First-principles data

[AM05] Ta₂O₅ (C2/m), under biaxial strain of +1% in the (100) plane: energy relative to the unstrained cell = 1.568 meV/atom, mean in-plane stress, positive in tension = 1.390 GPa
[r2SCAN meta-GGA] Fe2NiB2 (P2/m): lattice constant a = 2.922 Å, lattice constant b = 2.927 Å, lattice constant c = 5.354 Å, density = 7.236 g/cm³, mean distance to the nearest neighbour = 1.986 Å, mean distance from Ni to its 2 nearest neighbours = 2.073 Å
[HSE06 hybrid DFT] Sr₄SSe₃ (Cmmm): calculated band gap = 3.2 eV
[MACE-MPA-0 (machine-learned potential)] corundum-type Ti₂O₃: formation energy = -3.0 eV per atom [measured: formation enthalpy = -1521.9 kJ/mol]